Computed values

Compound; System; Functional; Remark; Initial-state zinc 1s core-electron binding energy minus its mean value in the film without defects [eV]; Initial-state zinc 1s core-electron binding energy minus that of the same atom without the defect [eV]
amorphous Ga-Zn oxide (Ga:Zn = 1:2); "Zn atom (bonded to 4 O; 3.00 Å from the defect) at interstitial H (charge -1; as H on metal; nearest metals Zn at 1.6 Å, Zn at 2.0 Å, Zn at 2.7 Å, Zn at 2.9 Å and Zn at 3.0 Å)"; r2SCAN; "not checked against measurements; a learned potential made the glass; usually not the lowest form at this charge; includes a lasting rearrangement of the glass; without the cell's charged background, about 0.2 eV higher per unit of positive charge; with the core hole its sign may differ"; 0.15; 0.13
amorphous In-Zn oxide (In:Zn = 1:5); "Zn atom (with a share of the trapped electrons; neighbours O at 1.93, 2.00 and 2.05 Å; nearest metal Zn at 2.59 Å; 1.72 Å from the defect) at an O vacancy (charge 0; the missing O was bonded to 1 In and 3 Zn; nearest metals Zn at 1.7 Å, Zn at 1.7 Å, Zn at 1.7 Å, In at 2.5 Å and In at 3.4 Å)"; r2SCAN; "not checked against measurements; a learned potential made the glass; with the core hole its sign may differ"; 0.69; 0.93
amorphous In-Zn mixed oxide with a molar In-to-Zn ratio of 1:2; "Zn atom (bonded to 4 O; 3.92 Å from the defect) at an O vacancy holding one H (charge +1; as H on metal; the missing O was bonded to 4 Zn; nearest metals Zn at 1.9 Å, Zn at 1.9 Å, Zn at 2.0 Å, Zn at 2.5 Å and Zn at 3.5 Å)"; r2SCAN; "not checked against measurements; a learned potential made the glass; without the cell's charged background, about 0.2 eV higher per unit of positive charge; with the core hole its sign may differ"; -0.25; -0.04
amorphous In-Ga-Zn-O (In:Ga:Zn = 1:3:6); "Zn atom (bonded to 5 O; 2.70 Å from the defect) at an O vacancy with one H 2.9 Å away (charge -1; as H on metal; the missing O was bonded to 1 Ga and 2 Zn; the metals nearest to the vacant site are Ga at 1.5 Å, Zn at 1.7 Å, Zn at 1.8 Å, Zn at 2.7 Å and Ga at 3.3 Å)"; r2SCAN; "not checked against measurements; a learned potential made the glass; metals trap two of the electrons, and in HSE06 such forms are almost never as stable as charge +1; without the cell's charged background, about 0.2 eV higher per unit of positive charge; with the core hole its sign may differ"; -0.23; 0.21
amorphous Ga-Zn mixed oxide with a molar Ga-to-Zn ratio of 1:1; "Zn atom (bonded to 5 O; 2.57 Å from the defect) at an O vacancy holding two H (charge +2; as one H on metal and a hydroxyl; the missing O was bonded to 2 Ga and 1 Zn; nearest metals Ga at 1.5 Å, Zn at 2.4 Å, Ga at 2.5 Å, Zn at 3.1 Å and Zn at 3.3 Å)"; r2SCAN; "not checked against measurements; a learned potential made the glass; without the cell's charged background, about 0.2 eV higher per unit of positive charge; with the core hole its sign may differ"; 0.26; 0.39